First-principles data

1. methyl-functionalized amorphous SiO<sub>2</sub> (model of SiOCH) with 2.8 Si-CH<sub>3</sub>/nm² and 1.4 OH/nm², reaction O-[C3H9Si]* + Cu(hfac)2 → O-Cu(hfac)* + [C3H9Si]hfac (Cu(hfac)2 = bis(hexafluoroacetylacetonato)copper) at a full inhibitor layer of (dimethylamino)trimethylsilane (bound by SiMe3(NMe2) + H* → SiC3H9* + C2H7N; 0.7 per nm²), lateral cell area: 1.45 nm²: r2SCAN+rVV10 (remark: an unconfirmed saddle; one patch of a glass that a learned potential made; the slab may have a lower form) q<sub>B</sub>(reacting Si, TS) from Bader charge analysis 3.00 e, q<sub>B</sub>(reacting Cu, TS) from Bader charge analysis 1.28 e